{"compound": "TaNbAs4", "space_group": "Cm", "system": "+3% uniaxial strain along [001], other dimensions held", "method": "r2SCAN", "lowest q = 0 optical phonon frequency ν_opt (minus sign if imaginary) [cm-1]": 124.3}
{"compound": "Pt3FeB2", "space_group": "Fmm2", "system": "lattice parameters set to FeNi3B2 values", "method": "HISS", "magnetization M [μB per atom]": 0.42}